DFT results

compound; case; functional; remark; common logarithm of the barrier-crossing rate coefficient in s⁻¹ at 100 °C; common logarithm of the barrier-crossing rate coefficient in s⁻¹ at 200 °C; common logarithm of the barrier-crossing rate coefficient in s⁻¹ at 300 °C; common logarithm of the barrier-crossing rate coefficient in s⁻¹ at 400 °C
amorphous SiO₂ with a surface OH density of 4.1 nm⁻²; "reaction O-H* + O-Ta(OEt)4* → (O)2Ta(OEt)3* + EtOH (later ligand exchange; following O-H* + Ta(OEt)5 → O-Ta(OEt)4* + EtOH; the grafted Ta is bonded to one O and one OH of the surface), cell area 1.45 nm²"; transition-state theory on HSE06-D3(BJ)//r²SCAN+rVV10 with a ωB97M-V cluster correction; "r2SCAN+rVV10 missed its lab check on barriers; one patch of a glass that a learned potential made; the products lie above the transition state"; 8.4; 9.4; 10.1; 10.5